Calculated properties

compound; symmetry; system; theory; remark; result
a single Mo adatom on Mo(110) with Pb in a quarter of its top layer; -; -; r2SCAN+rVV10; "not checked against measurements; the adatom is metastable, as it's lower once it enters or rearranges the surface; the added element's arrangement is assumed"; "adatom migration barrier for hopping in the most favorable direction 1.482 eV; Ea (exchange mechanism, adatom with surface atom) 1.638 eV"
N on Se's site in free-standing monolayer SnSe (puckered); -; -; hybrid DFT (HSE06); "one charge is never the lowest in HSE06 (negative U); such values missed their lab check"; "transition level ε(0/1+) measured from the VBM 0.42 eV; transition level ε(0/1+) measured down from the CBM 1.18 eV; (+1/0) charge transition level relative to the vacuum level -4.36 eV; transition level ε(1-/0) measured from the VBM 0.33 eV; transition level ε(1-/0) measured down from the CBM 1.27 eV; (0/-1) charge transition level relative to the vacuum level -4.45 eV"
zinc-blende GeSi; -; Mg dopant on a Ge site (Mg_Ge); DD-RSH-CAM; a charge may not be stable; PL band width W(300 K) for electron capture by the 0 state 0.19 eV
C; Fd-3m; B on C's site, neutral, 1 unpaired electron; DFT-PBEsol; "its small supercell probably lowers the symmetry; rough, as its electronic state depends on the k-points; the force constants are rough; sensitive to a small gap between the defect's levels"; "on-site IFC of B (softest axis) 33.2 eV/Å²; intermediate principal value of the onsite force-constant tensor Φii of the boron atom 36.6 eV/Å²; largest eigenvalue of the on-site force-constant matrix of B 36.8 eV/Å²"
cubic RuAl (ruthenium aluminide); Pm-3m; [1-10] step on the (110) surface, 1 ML step without reconstruction, from vicinal (5 5 -1) (w_terrace = 14.9 Å), 2nd most stable step-edge termination at mid-range μ in PBEsol, CN_min = 7 (Ru), ΔN_Al = −0.5 per period referenced to bulk and terraces; r2SCAN+rVV10 on rescaled PBEsol geometries; "run without spin, though a magnetic state lies lower; rough, as it depends on the slab's thickness; such dipoles came out smaller than the few measured ones"; dipole moment per step-edge period μ_step (positive for a work function decrease) -0.028 D
hydroxylated m-HfO2(-111) with 2.3 terminal and 2.3 bridging OH groups per nm²; -; band of the O-H stretch of hydrogen-bonded OH bonded to two Hf (one mode per cell) at the reacting site after the step O-H* + HfCl4 → O-HfCl3* + HCl, lateral cell size 1.3 nm²; rev-vdW-DF2; the product may have lower forms; ⟨d⟩ of the stretching bonds 1.016 angstrom
In(NMe2)3 adsorbed on bare wurtzite ZnO(10-10); -; intact molecule, surface coverage 0.54 nm^-2; r2SCAN+rVV10; -; "shortest bond length between an In atom of the adsorbate and an O atom of the surface 2.19 angstrom; shortest bond length between an N atom of the adsorbate and an Zn atom of the surface 2.05 angstrom; largest adsorption-induced change in In-N bond length 0.225 angstrom; largest adsorption-induced change in C-N bond length 0.031 angstrom"
gaseous AlHBr; -; name: bromohydridoaluminium; ωB97M-V//ωB97X-D3(BJ); -; adiabatic ionization potential 7.21 eV